According to DFT (r2SCAN), LaHfSbO6 (space group P312) (at 300 K) has a third-order force as a percentage of the second-order force for classical thermal displacements of 15, a four-phonon percentage of the total scattering rate of heat-carrying phonons of 4 and a Wigner coherence term as a percentage of total κL of 3. According to r2SCAN+U and HSE06, MoY3O7 (space group C2221) (remark: has imaginary modes) has a clamped-ion dielectric permittivity ε(∞) of 4.42, a refractive index (RI) of 2.10, an optical birefringence of 0.048, a reflectance R (hν < Eg) of 0.126, an αe of 18.3 Å³ per formula unit and a maximum polar-mode LO frequency ωLO of 815 cm^-1. At the DFT (r2SCAN) level, CaMgAu5 (space group I-4m2) shows a Tc (μ* = 0.10) of 0.29 K and a Tc (μ* = 0.16) of 0.00 K. According to r2SCAN with spin–orbit coupling, electrons in CdZn3Se4 (space group P-4m2) has a peak thermoelectric power factor per relaxation time at room temperature of 1.4 ×10¹⁰ W/(m K² s), a peak thermoelectric power factor per relaxation time at 600 K of 3.8 ×10¹⁰ W/(m K² s) and a peak thermoelectric power factor per relaxation time at 900 K of 6.7 ×10¹⁰ W/(m K² s). At the DFT (r2SCAN) level, MgSrBaSi2O7 (space group P21) (at 300 K) shows a lattice contribution to the thermal conductivity of 2.7 W/(m·K), a κL (isotopically pure) of 2.7 W/(m·K), a κL at 100 nm grain size of 2.0 W/(m·K), a lattice thermal diffusivity of 1.3 mm²/s, a CV per unit volume of 2.02 MJ/(m³ K) and a heat-capacity-weighted relative anharmonic linewidth (% of phonon frequency) of 2.5. At the r2SCAN with spin–orbit coupling level, p-type carriers in Bi2SrB4O10 (space group P-1) shows a peak thermoelectric power factor per relaxation time at room temperature of 10 ×10¹⁰ W/(m K² s), a peak thermoelectric power factor per relaxation time at 600 K of 9.5 ×10¹⁰ W/(m K² s) and a peak thermoelectric power factor per relaxation time at 900 K of 9.9 ×10¹⁰ W/(m K² s). According to DFT (r2SCAN), RhMn2Se4 (space group Cm) (at 300 K) (remark: metallic, and in good metals electrons carry most of the heat; the lattice part leaves out scattering by electrons, so may be too high) has an a-axis lattice thermal conductivity of a single 100 nm grain of 1.1 W/(m·K), a phonon thermal conductivity in the b direction inside one 100 nm grain of 2.1 W/(m·K) and a single-grain lattice thermal conductivity κl (c axis, 100 nm grain) of 1.2 W/(m·K). According to r2SCAN with spin–orbit coupling, AlCuGeSe4 (space group I-4) (remark: The undoped crystal's own electrons and holes change the coefficient by 10 μV/K or more up to 10¹⁸ per cm³ at 900 K, and the second set's often at heavier doping and lower temperature too. Those values hang on the gap, and on giving electrons and holes the same relaxation time. r2SCAN usually makes a gap too narrow. HSE06 gives these bands a gap of 1.95 eV) has a conductivity-to-relaxation-time ratio (undoped, a direction, 600 K) of 3.6e-05 ×10¹⁸ per Ω m s, a conductivity-to-relaxation-time ratio (undoped, a direction, 900 K) of 0.0051 ×10¹⁸ per Ω m s, a conductivity-to-relaxation-time ratio (undoped, c direction, 600 K) of 3.5e-05 ×10¹⁸ per Ω m s and a conductivity-to-relaxation-time ratio (undoped, c direction, 900 K) of 0.0046 ×10¹⁸ per Ω m s.